First-principles data

RuBi4Br2 (I4/m), +2% biaxial strain in the (110) plane by r²SCAN+D3(BJ) (remark: doubtful: the cells may differ in a second way, such as a distortion that only some of them made, so their differences needn't come from the stated change) => volume 32 Å³ per atom
Ga3AlBP5 (R3m) by DFT-LDA => electron effective mass m* 0.25 m₀
InGa6P3As4 (R3m) by PBEsol+D3(BJ) (remark: doubtful: it includes the strain energy of another functional's geometry) => ΔEf -0.3 eV/atom
CoPtCu5 (R3m), -2.4% biaxial strain in the (0001) plane by r²SCAN => εzz (z normal to the (0001) plane) 1.593 %
CaLa2GeO6 (R-3) by rSCAN (remark: doubtful: it includes the strain energy of another functional's geometry) => ΔEf -3.2 eV/atom
Ga3BiTe2 (I4/mmm) by MACE-MPA-0 (machine-learned potential) => ΔEf -0.2 eV/atom
SrZn2O3 (Immm) by WC => harmonic mean of the directional hole effective masses 1.015 m₀
Sb4GaN4As (I-4m2), on the lattice of In4GaN4As by GGA-PBEsol => calculated energy band gap 0.0 eV